crystal	space group	measured	functional	result
VFe₂Be	Fm3̄m	-	r²SCAN	density 6.98 g/cm³; cohesive energy 4.49 eV/atom; states at Fermi level 0.71 per eV per atom
LiMn₆In₂Sn₄	Amm2	-	r²SCAN	density 6.97 g/cm³; cohesive energy 3.07 eV/atom; states at Fermi level 0.454 per eV per atom
Pr2Co2SiC	Immm	-	r²SCAN	density 6.73 g/cm³; energy above competing phases -2 meV/atom; states at Fermi level 0.38 per eV per atom
Na₂CuBe₃P₃	P6̄m2	-	r2SCAN+rVV10	density 2.69 g/cm³; cohesive energy 3.61 eV/atom
PdNb₂S₅	C2/m	-	r2SCAN+rVV10	density 5.00 g/cm³; energy above competing phases 0 meV/atom; cohesive energy 5.22 eV/atom; states at Fermi level 0.24 per eV per atom
VSiP	P4/nmm	-	r²SCAN	density 4.61 g/cm³; cohesive energy 4.78 eV/atom; states at Fermi level 0.164 per eV per atom
LaTiO₃	R3̄c	-	r2SCAN+U	density 6.22 g/cm³; energy above competing phases 11 meV/atom
MgSn₂	Immm	-	GGA-PBE	density 5.67 g/cm³; energy above competing phases 56 meV/atom; cohesive energy 2.65 eV/atom; states at Fermi level 0.49 per eV per atom
CoTeO₄	Pnc2	-	r2SCAN+rVV10	density 6.36 g/cm³; energy above competing phases 57 meV/atom; cohesive energy 4.32 eV/atom
Li₈MgGe	R3̄m	-	GGA-PBE	density 1.43 g/cm³; energy above competing phases 17 meV/atom; cohesive energy 1.96 eV/atom; states at Fermi level 0.26 per eV per atom
ordered K₀.₇₅Li₁.₂₅In	I222	-	r²SCAN	density 2.94 g/cm³; energy above competing phases 76 meV/atom; cohesive energy 1.88 eV/atom; states at Fermi level 0.02 per eV per atom
AgMgF₅	C2/c	-	r²SCAN	density 4.04 g/cm³; energy above competing phases 19 meV/atom; cohesive energy 3.57 eV/atom
B₆P	R3̄m	density = 2.6 g/cm³ (rhombohedral)	r2SCAN+rVV10	density 2.61 g/cm³; energy above competing phases -184 meV/atom; cohesive energy 6.23 eV/atom
BOF	Pmn2₁	-	r²SCAN	density 2.80 g/cm³; energy above competing phases 37 meV/atom; cohesive energy 6.03 eV/atom
LuCuGaO₄	R3m	-	r²SCAN	density 7.46 g/cm³; energy above competing phases 94 meV/atom; cohesive energy 5.47 eV/atom; states at Fermi level 0.06 per eV per atom
BaFeNS	Cmcm	-	r2SCAN+rVV10	density 5.12 g/cm³; energy above competing phases 80 meV/atom; cohesive energy 4.99 eV/atom
Ti₃SbN	Pm3̄m	-	r²SCAN	density 6.26 g/cm³; energy above competing phases 148 meV/atom; cohesive energy 5.26 eV/atom; states at Fermi level 0.67 per eV per atom
Ca₇Fe₂O₁₀	R3̄m	-	r2SCAN+U+rVV10	density 3.66 g/cm³; energy above competing phases 35 meV/atom
K3AuSi4	Pmmn	-	GGA-PBE	density 2.96 g/cm³; energy above competing phases -38 meV/atom; cohesive energy 3.16 eV/atom
NaTiVF₆	P1	-	r2SCAN+U	density 3.21 g/cm³; energy above competing phases 40 meV/atom
CuW₃TeI₅	P1̄	-	r2SCAN+rVV10	density 7.55 g/cm³; energy above competing phases 39 meV/atom; cohesive energy 4.06 eV/atom
Mn5AlGe2	Cmcm	-	r²SCAN	density 6.55 g/cm³; energy above competing phases 31 meV/atom; cohesive energy 3.62 eV/atom; states at Fermi level 0.51 per eV per atom
Ba2Au	Fm-3m	-	r2SCAN+rVV10	density 6.47 g/cm³; cohesive energy 3.25 eV/atom
Ra₂UZrO₆	Fm3̄m	-	r2SCAN+U	density 8.74 g/cm³; energy above competing phases 4 meV/atom